{"formula": "Ti₄NiPt₃Si₄", "sg": "P4̄3m, no. 215", "xc": "DFT (PBE)", "incompressibility [GPa]": 163}
{"formula": "NaAgClBr", "sg": "R3m, no. 160", "xc": "HSE06 hybrid DFT", "theoretical electronic band gap [eV]": 3.62}